an O vacancy holding one H in amorphous In-Al-Zn oxide (In:Al:Zn = 3:1:2), mean over sites | HSE06 (remark: a learned potential made the glass; not checked against measurements; the RPA puts such levels lower in energy; some of its traps are shallow in r2SCAN, and may ionise in a larger cell; at some sites another trap is over 1 eV lower) | (+/-) defect level below the bottom of the conduction band: -0.62 eV | E_C − ε(+1/-1) after any downhill hop in each charge state: -0.80 eV
N on O's site in amorphous InGaZnO4, at an O site originally bonded to Ga at 1.92 Å, Zn at 2.00 Å, Ga at 2.11 Å, In at 2.25 Å | DD-PBE0 (remark: a learned potential made the glass; not checked against measurements, and a related check on crystals missed; a single hole may be bound too weakly; one site in one model) | (+/0) defect level below the bottom of the conduction band: 1.03 eV | (+/0) defect level above the top of the valence band: 2.33 eV
an interstitial O2 molecule in amorphous In-Ga-Zn oxide (In:Ga:Zn = 2:1:2), at a site beside a void where it rests at charge 0 as a triplet O2 molecule, with O bonded to no metal, and O bonded to no metal | HSE06 (relaxed in HSE06) (remark: a learned potential made the glass; not checked against measurements, and a related check on crystals missed; one site in one model; includes a lasting rearrangement of the glass) | (0/2-) defect level below the bottom of the conduction band: 0.75 eV | (0/-) defect level below the bottom of the conduction band: 0.43 eV
an interstitial O2 molecule in amorphous In-Ga-Zn oxide (In:Ga:Zn = 1:1:2), at a site beside a void where it rests at charge 0 as a triplet O2 molecule, with O bonded to Zn at 2.38 Å, Zn at 2.41 Å, and O bonded to no metal | HSE06 (remark: a learned potential made the glass; not checked against measurements, and a related check on crystals missed; one site in one model) | (0/2-) defect level below the bottom of the conduction band: 0.69 eV | (0/-) defect level below the bottom of the conduction band: 0.62 eV | (-/2-) defect level below the bottom of the conduction band: 0.76 eV
single hydrogen atom at an oxygen vacancy site in amorphous In-Hf-Zn oxide, cation ratio In:Hf:Zn = 3:1:2, averaged over sites | r2SCAN (remark: a learned potential made the glass; not checked against measurements; the RPA puts such levels lower in energy; some of its traps are shallow in r2SCAN, and may ionise in a larger cell; at some sites another trap is over 1 eV lower) | (+/-) defect level below the bottom of the conduction band: -0.61 eV | E_C − ε(+1/-1) after any downhill hop in each charge state: -0.73 eV
interstitial H in amorphous Sn-Zn oxide (Sn:Zn = 1:2), 154-atom sample no. 3 | r2SCAN (remark: a learned potential made the glass; not checked against measurements; the RPA puts such levels lower in energy) | +1/-1 charge-state transition level measured downward from the CBM (each charge at its preferred site, non-hydride configurations excluded at -1): -0.94 eV | (+1/-1) charge transition level below the conduction band minimum, between the most stable site of each charge state: -0.52 eV
interstitial H in amorphous In-W oxide (In:W = 5:1), 165-atom sample no. 4 | HSE06 (relaxed in HSE06) (remark: a learned potential made the glass; not checked against measurements; the RPA puts such levels lower in energy) | +1/-1 charge-state transition level measured downward from the CBM (each charge at its preferred site, non-hydride configurations excluded at -1): -0.71 eV | (+1/-1) charge transition level below the conduction band minimum, between the most stable site of each charge state: -0.17 eV
interstitially incorporated O2 molecule in amorphous gallium-zinc oxide (Ga:Zn molar ratio of 1:1), adjacent to a void, where the 0 charge state is a spin-triplet O2 molecule with one O coordinated to Zn at 2.36 Å and the other to no cation | r2SCAN (remark: a learned potential made the glass; not checked against measurements, and a related check on crystals missed; one site in one model) | (0/2-) defect level below the bottom of the conduction band: 0.66 eV | (0/-) defect level below the bottom of the conduction band: 0.77 eV | (-/2-) defect level below the bottom of the conduction band: 0.55 eV
α-SnO in P4/nmm, interstitial P | DD-RSH-CAM + a hydrogenic model with r2SCAN's band mass (remark: an unsure finite-size correction; a lower state may be missing; the host's gap may be too wide; this method missed its lab check) | (0/-) defect level below the bottom of the conduction band: 0.45 eV
interstitial O in amorphous In-Zn oxide (In:Zn = 2:1), at a site where it rests at charge 0 as a peroxide ion, with O bonded to In at 2.21 Å, In at 2.37 Å, and O bonded to In at 2.18 Å, In at 2.18 Å | HSE06 (remark: a learned potential made the glass; not checked against measurements, and a related check on crystals missed; a single hole may be bound too weakly; one site in one model; includes a lasting rearrangement of the glass) | (0/-) defect level below the bottom of the conduction band: -0.20 eV | (-/2-) defect level below the bottom of the conduction band: 1.36 eV | (0/-) defect level above the top of the valence band: 2.14 eV | (-/2-) defect level above the top of the valence band: 0.59 eV
tetragonal perovskite barium titanate, C substituting for Ba | DD-RSH-CAM (remark: the perfect host is probably unstable at 0 K) | (2+/0) defect level below the bottom of the conduction band: 0.35 eV
2H-MoS2 in P63/mmc, interstitial Fe | HSE06 (remark: a lower state may be missing; less sure for a partly filled d or f shell; this method missed its lab check) | (2+/+) defect level below the bottom of the conduction band: 0.89 eV | (+/0) defect level below the bottom of the conduction band: 0.14 eV
vacant O site in amorphous Ga–Zn oxide (Ga:Zn = 1:2), O site with 1 Ga + 3 Zn neighbours, averaged over 9 sites | HSE06 (remark: a learned potential made the glass; not checked against measurements; the RPA puts such levels lower in energy) | E_C − ε(+2/0) after any downhill hop in each charge state: 0.22 eV
a-In-Zn-O (In:Zn = 1:3) containing an O_i defect, at a site where it rests at charge 0 as a peroxide ion, with O bonded to Zn at 2.01 Å, Zn at 2.09 Å, In at 2.21 Å, and O bonded to Zn at 1.97 Å, In at 2.15 Å | DD-PBE0 (remark: a learned potential made the glass; not checked against measurements, and a related check on crystals missed; one site in one model) | (0/2-) defect level below the bottom of the conduction band: 0.76 eV | (0/2-) defect level above the top of the valence band: 2.08 eV
Cl_O in amorphous In-Ga oxide (In:Ga = 1:5), at the position of a host O atom formerly bound to Ga (1.83 Å), Ga (1.95 Å) and Ga (1.95 Å) | DD-PBE0 (remark: a learned potential made the glass; not checked against measurements; one site in one model; one of its charges may have a lower form; includes a lasting rearrangement of the glass) | (+/-) defect level below the bottom of the conduction band: -0.08 eV
1T-hafnium disulfide, Mo interstitial | HSE06 (remark: a lower state may be missing; a less sure level; may be too deep; less sure for a partly filled d or f shell; this method missed its lab check) | (2+/+) defect level below the bottom of the conduction band: 0.18 eV